B2GP-PLYP-D3(BJ)//ωB97X-D3(BJ) predicts that the gas-phase dissociative ionization e⁻ + YH(NMe2)2 → YH(NMe2) + NMe2⁺ (rearranged) + 2 e⁻ (remark: not checked against measurements) has a thermodynamic threshold energy at 0 K of 9.46 eV. CCSD(T)//ωB97X-D3(BJ) predicts that the gas-phase dissociative electron attachment e⁻ + AlMe3(AsH3) → AlMe2(AsH3)⁻ (as loosely held pieces) + CH3 (remark: not checked against measurements) has a thermodynamic threshold energy at 0 K of 2.73 eV. CCSD(T)//ωB97X-D3(BJ) predicts that the gas-phase dissociative ionization e⁻ + NbCl4(SMe) → NbCl4⁺ + SMe + 2 e⁻ (remark: not checked against measurements; some of this molecule's thresholds have a large triples correction) has a thermodynamic threshold energy at 0 K of 9.90 eV. PBE0-D3(BJ)//ωB97X-D3(BJ) predicts that the gas-phase ion-pair formation e⁻ + Cr(CO)4(CNMe) → Cr(CO)3(CNMe)⁻ + CO⁺ + e⁻ (CNMe: methyl isocyanide) (remark: not checked against measurements) has a thermodynamic threshold energy at 0 K of 14.37 eV. PBE0-D3(BJ)//ωB97X-D3(BJ) gives the gas-phase ion-pair formation e⁻ + NbCl4(SMe) → NbCl4⁻ + SMe⁺ (rearranged) + e⁻ (remark: not checked against measurements) a thermodynamic threshold energy at 0 K of 7.52 eV. PBE0-D3(BJ)//ωB97X-D3(BJ) gives the gas-phase dissociative electron attachment e⁻ + NbF5(SMe2) → NbF5⁻ + Me2S (remark: not checked against measurements) a thermodynamic threshold energy at 0 K of -0.93 eV. r2SCAN-D4//ωB97X-D3(BJ) gives the gas-phase dissociative electron attachment e⁻ + W(CO)5(py) → W(CO)4(py)⁻ + CO (py: pyridine) (remark: not checked against measurements) a thermodynamic threshold energy at 0 K of 0.14 eV. CCSD(T)//ωB97X-D3(BJ) predicts that the gas-phase dissociative electron attachment e⁻ + ZrCp(NH2)2 → Zr(NH2)2⁻ + Cp (remark: not checked against measurements) has a thermodynamic threshold energy at 0 K of 4.07 eV. CCSD(T)//ωB97X-D3(BJ) predicts that the gas-phase dissociative electron attachment e⁻ + C6F6 → C6F5 + F⁻ (parent molecule: hexafluorobenzene) (remark: not checked against measurements) has a thermodynamic threshold energy at 0 K of 1.86 eV. CCSD(T)//ωB97X-D3(BJ) predicts that dissociative electron capture by gaseous MoF2Cl4 to give MoFCl4⁻ and atomic fluorine (remark: not checked against measurements; some of this molecule's thresholds have a large triples correction) has a thermodynamic threshold energy at 0 K of -1.18 eV. CCSD(T)//ωB97X-D3(BJ) predicts that the gas-phase dissociative ionization e⁻ + Hf(NMe2)(OEt) → Hf(NMe2)⁺ + OEt + 2 e⁻ (remark: not checked against measurements; spin-contaminated; a structure keeps a stray imaginary mode) has a thermodynamic threshold energy at 0 K of 11.22 eV. CCSD(T)//ωB97X-D3(BJ) gives the gas-phase dissociative ionization e⁻ + Mo(NtBu)(OH) → Mo(OH)⁺ + NtBu + 2 e⁻ (remark: not checked against measurements; a large triples correction) a thermodynamic threshold energy at 0 K of 12.78 eV. ωB97M-V//ωB97X-D3(BJ) gives the gas-phase dissociative electron attachment e⁻ + Ga(NH2)(NHtBu)2 → Ga(NHtBu)2⁻ + NH2 (remark: not checked against measurements) a thermodynamic threshold energy at 0 K of 2.16 eV. PBE0-D3(BJ)//ωB97X-D3(BJ) gives the gas-phase dissociative electron attachment e⁻ + Cu(acac)(py) → Cu(acac)⁻ + pyridine (acac: acetylacetonato, py: pyridine) (remark: not checked against measurements) a thermodynamic threshold energy at 0 K of 0.95 eV. r2SCAN-D4//ωB97X-D3(BJ) predicts that the gas-phase dissociative ionization e⁻ + ScH(tBu)2 → ScH(tBu)⁺ + tBu + 2 e⁻ (remark: not checked against measurements) has a thermodynamic threshold energy at 0 K of 7.98 eV. CCSD(T)//ωB97X-D3(BJ) gives the gas-phase dissociative electron attachment e⁻ + SiF2(NHtBu) → SiF2 + NHtBu⁻ (remark: not checked against measurements) a thermodynamic threshold energy at 0 K of 1.51 eV. PBE0-D3(BJ)//ωB97X-D3(BJ) gives the gas-phase dissociative electron attachment e⁻ + Y(NH2)(OEt)2 → Y(NH2)(OEt) + OEt⁻ (remark: not checked against measurements) a thermodynamic threshold energy at 0 K of 3.09 eV. ωB97M-V//ωB97X-D3(BJ) gives the gas-phase dissociative ionization e⁻ + Hf(NH2)3(NMe2) → Hf(NH2)3 + NMe2⁺ (rearranged) + 2 e⁻ (remark: not checked against measurements) a thermodynamic threshold energy at 0 K of 9.83 eV. ωB97M-V//ωB97X-D3(BJ) predicts that the gas-phase dissociative ionization e⁻ + Te(OiPr)2 → Te(OiPr)⁺ + OiPr + 2 e⁻ (remark: not checked against measurements) has a thermodynamic threshold energy at 0 K of 10.49 eV. r2SCAN-D4//ωB97X-D3(BJ) predicts that the gas-phase dissociative electron attachment e⁻ + Hf(OMe)4(thf) → Hf(OMe)3(thf) + OCH3⁻ (thf: tetrahydrofuran) (remark: not checked against measurements) has a thermodynamic threshold energy at 0 K of 3.46 eV. B2GP-PLYP-D3(BJ)//ωB97X-D3(BJ) predicts that the gas-phase dissociative ionization e⁻ + MoF5(hmds) → MoF5 + hmds⁺ (rearranged) + 2 e⁻ (hmds: bis(trimethylsilyl)amido) (remark: not checked against measurements) has a thermodynamic threshold energy at 0 K of 8.42 eV. r2SCAN-D4//ωB97X-D3(BJ) gives the gas-phase ion-pair formation e⁻ + Ru(NMe2) → Ru⁻ + NMe2⁺ (rearranged) + e⁻ (remark: not checked against measurements; an atom's spin-orbit lowering may be too small) a thermodynamic threshold energy at 0 K of 7.45 eV. r2SCAN-D4//ωB97X-D3(BJ) gives the gas-phase dissociative electron attachment e⁻ + ScH(NMe2)2 → ScH(NMe2) + NMe2⁻ (remark: not checked against measurements) a thermodynamic threshold energy at 0 K of 3.28 eV. CCSD(T)//ωB97X-D3(BJ) predicts that the gas-phase ion-pair formation e⁻ + InBr3(SMe2) → InBr2(SMe2)⁺ + Br⁻ + e⁻ (remark: not checked against measurements) has a thermodynamic threshold energy at 0 K of 6.83 eV.